KCaBr3 in #63, -1.5% isotropic strain within the (001) plane by PET-OMat-S (machine-learned potential) → E_strain 1.562 meV/atom, average in-plane normal stress (+ tensile, − compressive) -0.513 GPa
Mg3Hf2ZrO9 in #65 by SevenNet-l3i5 (machine-learned potential) (remark: without LO-TO splitting) → highest-frequency Γ mode without LO–TO splitting 876 1/cm
FePtNi in #107 by r2SCAN (remark: without LO-TO splitting) → highest-frequency Γ mode without LO–TO splitting 273 1/cm
AlN in F-43m, +1.2% shear strain between [001] and [110] by AM05 → min. optical phonon freq. at Γ (imag. as negative) 647.4 1/cm
CsTl2InBr4 in #10, at the lattice parameters of RbTl2InBr4 by PBEsol → min. optical phonon freq. at Γ (imag. as negative) -26.94 1/cm, ε∞ (isotropic average) 4.878, directionally averaged long-wavelength refractive index 2.209
LaNi2B2 in C2/c by HSE06 → theoretical energy band gap 0.00 eV
HfTiMoPt in #99 by LDA → density of electronic states g(E) within roughly 0.2 eV on either side of the Fermi level 0.711 states/eV per atom, average Fermi velocity 3.526 10⁵ m/s
BaCrNiAs2 in #119, +1.2% isotropic strain within the (100) plane by r2SCAN (remark: doubtful) → min. optical phonon freq. at Γ (imag. as negative) 78.61 1/cm
MgZn5S3Se3 in P3m1 by r2SCAN (remark: without LO-TO splitting) → highest-frequency Γ mode without LO–TO splitting 365 1/cm
ordered Ba0.5Ca0.5F in #166 by HSE06 → volume per atom 26.6 Å3/atom
CaSiF6 in #148 by r2SCAN → volume per atom 13.5 Å3/atom
LiCuInAlTe4 in #82, ε_[110] = +1%, uniaxial by HSE06 → theoretical energy band gap 2.08 eV
RhCuAl4 in P3m1 by PET-OMAD-S (machine-learned potential) → min. optical phonon freq. at Γ (imag. as negative) 43.82 1/cm
Na2SiSO6 in #146 by PBEsol → ΔEf -1.81 eV per atom
YNbN2 in R-3m by SG4 → ΔEf -1.51 eV per atom
ordered Sr0.5Ca0.5Zn2Bi2 in #12 by HSE12s → theoretical energy band gap 0.00 eV